r2SCAN run on Al3NiMg (Pnma) finished: quadrupole coupling size (Ni) = 5.64 MHz, highest NQR line (Ni) = 2.84 MHz
r2SCAN run on Na2InAcF8 (P2/m) finished: quadrupole coupling size (In) = 227 MHz, highest NQR line (In) = 37.2 MHz, field gradient Vzz (Ac) = 14.6 ×10²¹ V/m², field gradient's asymmetry (Ac) = 0.46
r2SCAN run on stannite-type copper zinc tin sulfide finished: quadrupole coupling size (S) = 18.0 MHz, highest NQR line (S) = 9.24 MHz
r2SCAN run on rhombohedral perovskite CuLaO3 finished: quadrupole coupling size (Cu) = 0.983 MHz, highest NQR line (Cu) = 0.492 MHz, field gradient Vzz (O) = 12.0 ×10²¹ V/m², field gradient's asymmetry (O) = 0.02, quadrupole coupling size (O) = 7.46 MHz, highest NQR line (O) = 2.24 MHz
r2SCAN run on TiNaSe2 (R-3m) finished: quadrupole coupling size (Ti) = 4.08 MHz, highest NQR line (Ti) = 0.873 MHz, field gradient Vzz (Se) = -0.90 ×10²¹ V/m², field gradient's asymmetry (Se) = 0.00
r2SCAN run on GaCaF5 (C2/c) finished: quadrupole coupling size (Ga) = 29.1 MHz, highest NQR line (Ga) = 16.3 MHz
r2SCAN+rVV10 run on CuSrTe2Se4 (I-42m) finished: quadrupole coupling size (Cu) = 5.33 MHz, highest NQR line (Cu) = 2.66 MHz, field gradient Vzz (Te) = -62.6 ×10²¹ V/m², field gradient's asymmetry (Te) = 0.00, field gradient Vzz (Se) = 35.8 ×10²¹ V/m², field gradient's asymmetry (Se) = 0.40
r2SCAN run on NbTiZr6 (I4/mmm) finished: quadrupole coupling size (Nb) = 32.4 MHz, highest NQR line (Nb) = 5.41 MHz
r2SCAN run on AlTi5Sb2 (I4/mcm) finished: quadrupole coupling size (Sb) = 162 MHz, highest NQR line (Sb) = 43.8 MHz
r2SCAN+rVV10 run on La2AsN (P2/c) finished: quadrupole coupling size (N) = 0.973 MHz, highest NQR line (N) = 0.861 MHz
r2SCAN+rVV10 run on CrGeOS (Amm2) finished: quadrupole coupling size (Ge) = 14.2 MHz, highest NQR line (Ge) = 2.36 MHz, field gradient Vzz (O) = -6.91 ×10²¹ V/m², field gradient's asymmetry (O) = 0.88, quadrupole coupling size (O) = 4.28 MHz, highest NQR line (O) = 1.15 MHz
r2SCAN run on Zn6Ca2Ba (P6/mmm) finished: quadrupole coupling size (Ca) = 0.541 MHz, highest NQR line (Ca) = 0.116 MHz, field gradient Vzz (Zn) = 7.03 ×10²¹ V/m², field gradient's asymmetry (Zn) = 0.01, quadrupole coupling size (Zn) = 20.7 MHz, highest NQR line (Zn) = 6.22 MHz
r2SCAN run on RbCuSb2Se4·H2O (Pnma) finished: quadrupole coupling size (Cu) = 13.1 MHz, highest NQR line (Cu) = 6.67 MHz, field gradient Vzz (O) = -15.5 ×10²¹ V/m², field gradient's asymmetry (O) = 0.72, quadrupole coupling size (O) = 9.57 MHz, highest NQR line (O) = 2.65 MHz
r2SCAN+rVV10 run on CdRbBrCl2 (P4/mmm) finished: quadrupole coupling size (Cl) = 24.7 MHz, highest NQR line (Cl) = 12.3 MHz
r2SCAN+rVV10 run on AgPbOBr (P4/nmm) finished: quadrupole coupling size (O) = 0.637 MHz, highest NQR line (O) = 0.191 MHz, field gradient Vzz (Br) = -3.88 ×10²¹ V/m², field gradient's asymmetry (Br) = 0.00, quadrupole coupling size (Br) = 29.0 MHz, highest NQR line (Br) = 14.5 MHz
r2SCAN run on CuRh2W (Pmmn) finished: quadrupole coupling size (Cu) = 10.1 MHz, highest NQR line (Cu) = 5.08 MHz
r2SCAN+rVV10 run on NbKRbCl6 (P-31c) finished: quadrupole coupling size (K) = 1.60 MHz, highest NQR line (K) = 0.799 MHz, field gradient Vzz (Nb) = 14.6 ×10²¹ V/m², field gradient's asymmetry (Nb) = 0.06, quadrupole coupling size (Nb) = 113 MHz, highest NQR line (Nb) = 18.9 MHz
r2SCAN run on Sn3Pt2NiSc3 (P-62m) finished: quadrupole coupling size (Ni) = 11.9 MHz, highest NQR line (Ni) = 5.94 MHz, field gradient Vzz (Sn) = -6.58 ×10²¹ V/m², field gradient's asymmetry (Sn) = 0.69
r2SCAN+U+rVV10 run on CsNaMnBr4 (P21/m) finished: quadrupole coupling size (Na) = 1.63 MHz, highest NQR line (Na) = 0.842 MHz, field gradient Vzz (Mn) = 1.68 ×10²¹ V/m², field gradient's asymmetry (Mn) = 0.58, quadrupole coupling size (Mn) = 13.4 MHz, highest NQR line (Mn) = 3.79 MHz
r2SCAN run on CaSrSi3 (Cmcm) finished: quadrupole coupling size (Ca) = 0.281 MHz, highest NQR line (Ca) = 0.055 MHz
r2SCAN run on Zn2Cu2Ni (Cmmm) finished: quadrupole coupling size (Cu) = 8.72 MHz, highest NQR line (Cu) = 4.54 MHz, field gradient Vzz (Zn) = -2.01 ×10²¹ V/m², field gradient's asymmetry (Zn) = 0.19, quadrupole coupling size (Zn) = 5.94 MHz, highest NQR line (Zn) = 1.77 MHz
r2SCAN run on Ir4NiCa2P3 (P-4m2) finished: quadrupole coupling size (Ni) = 5.15 MHz, highest NQR line (Ni) = 2.57 MHz
r2SCAN run on Al2MnCe (Cmcm) finished: quadrupole coupling size (Al) = 3.56 MHz, highest NQR line (Al) = 1.06 MHz
r2SCAN+U run on 2H delafossite cuprous chromite finished: quadrupole coupling size (Cr) = 5.18 MHz, highest NQR line (Cr) = 2.60 MHz, field gradient Vzz (O) = 2.71 ×10²¹ V/m², field gradient's asymmetry (O) = 0.05, quadrupole coupling size (O) = 1.68 MHz, highest NQR line (O) = 0.502 MHz